{"compound": "Os3Si7", "space_group": "Im-3m, cubic", "method": "r2SCAN, for the best-conducting or the mean polarisation", "remark": "above a zero of ε1 at 1.85 eV that is too damped to count", "energy of the lowest plasmon for the best-conducting or the mean polarisation [eV]": 21.53}
{"compound": "Tm6Ni2Ge", "space_group": "Immm, orthorhombic", "method": "r2SCAN, for the best-conducting or the mean polarisation", "energy of the lowest plasmon for the best-conducting or the mean polarisation [eV]": 14.23}
{"compound": "Nb4GaC3", "space_group": "P6_3/mmc, hexagonal", "method": "r2SCAN+rVV10, for the best-conducting or the mean polarisation", "remark": "above a zero of ε1 at 0.86 eV that is too damped to count", "energy of the lowest plasmon for the best-conducting or the mean polarisation [eV]": 18.19}
{"compound": "PdTe5", "space_group": "P2/m, monoclinic", "method": "r2SCAN, for the best-conducting or the mean polarisation", "remark": "above a zero of ε1 at 6.12 eV that is too damped to count", "energy of the lowest plasmon for the best-conducting or the mean polarisation [eV]": 17.15}
{"compound": "La3B2N4", "space_group": "Immm, orthorhombic", "method": "r2SCAN, for the best-conducting or the mean polarisation", "remark": "above a zero of ε1 at 0.81 eV that is too damped to count", "energy of the lowest plasmon for the best-conducting or the mean polarisation [eV]": 13.05}
{"compound": "Ta8Al", "space_group": "R-3, rhombohedral", "method": "r2SCAN+D4, for the best-conducting or the mean polarisation", "remark": "above a zero of ε1 at 2.64 eV that is too damped to count", "energy of the lowest plasmon for the best-conducting or the mean polarisation [eV]": 21.22}
{"compound": "Sc5Pt2Sb", "space_group": "I4/mcm", "method": "r2SCAN, for the best-conducting or the mean polarisation", "remark": "above a zero of ε1 at 2.37 eV that is too damped to count", "energy of the lowest plasmon for the best-conducting or the mean polarisation [eV]": 14.01}
{"compound": "Mn2Pd4AlSn", "space_group": "R-3m, rhombohedral", "method": "r2SCAN, for the best-conducting or the mean polarisation", "remark": "above a zero of ε1 at 2.46 eV that is too damped to count", "energy of the lowest plasmon for the best-conducting or the mean polarisation [eV]": 13.43}
{"compound": "Ca3Ni2Sn7", "space_group": "Cmmm, orthorhombic", "system": "wavelength: 2000, thickness: 10", "method": "r2SCAN+rVV10, for the best-conducting or the mean polarisation", "remark": "above a zero of ε1 at 2.21 eV that is too damped to count", "energy of the lowest plasmon for the best-conducting or the mean polarisation [eV]": 13.43}
{"compound": "Zr3CoSi3", "space_group": "C2/m, monoclinic", "method": "r2SCAN, for the best-conducting or the mean polarisation", "energy of the lowest plasmon for the best-conducting or the mean polarisation [eV]": 18.18}
{"compound": "CuMg4O5", "space_group": "I4/mmm, tetragonal", "method": "r2SCAN, for the best-conducting or the mean polarisation", "energy of the lowest plasmon for the best-conducting or the mean polarisation [eV]": 1.66}
{"compound": "Li2Ni2Si", "space_group": "R-3m, rhombohedral", "method": "r2SCAN, for the best-conducting or the mean polarisation", "remark": "above a zero of ε1 at 4.36 eV that is too damped to count", "energy of the lowest plasmon for the best-conducting or the mean polarisation [eV]": 16.94}
{"compound": "Sc5SbSe4", "space_group": "Immm", "system": "wavelength: 555, thickness: 200", "method": "PBEsol, for the best-conducting or the mean polarisation", "remark": "above a zero of ε1 at 1.63 eV that is too damped to count", "energy of the lowest plasmon for the best-conducting or the mean polarisation [eV]": 17.34}
{"compound": "La3ZnSi3", "space_group": "Imm2, orthorhombic", "method": "r2SCAN, for the best-conducting or the mean polarisation", "remark": "above a zero of ε1 at 1.08 eV that is too damped to count", "energy of the lowest plasmon for the best-conducting or the mean polarisation [eV]": 13.23}
{"compound": "Lu4SiSe3", "space_group": "I4/mmm, tetragonal", "method": "r2SCAN, for the best-conducting or the mean polarisation", "remark": "above a zero of ε1 at 1.52 eV that is too damped to count", "energy of the lowest plasmon for the best-conducting or the mean polarisation [eV]": 16.74}
{"compound": "Pt3Si4", "space_group": "C2/m, monoclinic", "method": "r2SCAN, for the best-conducting or the mean polarisation", "remark": "above a zero of ε1 at 2.55 eV that is too damped to count", "energy of the lowest plasmon for the best-conducting or the mean polarisation [eV]": 20.16}
{"compound": "Zr9Cr4Fe", "space_group": "P6_3/mmc, hexagonal", "method": "r2SCAN, for the best-conducting or the mean polarisation", "remark": "above a zero of ε1 at 0.89 eV that is too damped to count", "energy of the lowest plasmon for the best-conducting or the mean polarisation [eV]": 16.65}
{"compound": "La3SnO2", "space_group": "I4/mmm, tetragonal", "method": "r2SCAN, for the best-conducting or the mean polarisation", "remark": "above a zero of ε1 at 0.95 eV that is too damped to count", "energy of the lowest plasmon for the best-conducting or the mean polarisation [eV]": 8.56}
{"compound": "Pd2HfIn", "space_group": "Fm-3m", "method": "r2SCAN, for the best-conducting or the mean polarisation", "remark": "above a zero of ε1 at 2.11 eV that is too damped to count", "energy of the lowest plasmon for the best-conducting or the mean polarisation [eV]": 13.11}
{"compound": "perovskite SrMoO3", "space_group": "Pm-3m, cubic", "method": "r2SCAN, for the best-conducting or the mean polarisation", "energy of the lowest plasmon for the best-conducting or the mean polarisation [eV]": 2.50}
{"compound": "Hf2S", "space_group": "Pnnm, orthorhombic", "method": "r2SCAN, for the best-conducting or the mean polarisation", "remark": "above a zero of ε1 at 1.42 eV that is too damped to count", "energy of the lowest plasmon for the best-conducting or the mean polarisation [eV]": 20.53}
{"compound": "Mn5GeB2", "space_group": "I4/mcm, tetragonal", "method": "r2SCAN, for the best-conducting or the mean polarisation", "remark": "above a zero of ε1 at 0.92 eV that is too damped to count", "energy of the lowest plasmon for the best-conducting or the mean polarisation [eV]": 22.79}
{"compound": "NbSi", "space_group": "Cmcm, orthorhombic", "method": "r2SCAN, for the best-conducting or the mean polarisation", "remark": "above a zero of ε1 at 2.21 eV that is too damped to count", "energy of the lowest plasmon for the best-conducting or the mean polarisation [eV]": 20.25}
{"compound": "Zr4TiN5", "space_group": "R-3m", "method": "r2SCAN, for the best-conducting or the mean polarisation", "energy of the lowest plasmon for the best-conducting or the mean polarisation [eV]": 3.15}